formula; space group; theory; volume [Å³ per atom]
CaAg24Mg7F48; No. 2; DFT-r2SCAN; 13